Simulation summary

Compound; Symmetry; Functional; net magnetic moment μ [μB per atom]
Ag₄Ni₃Ir; R3m; N12; 0.1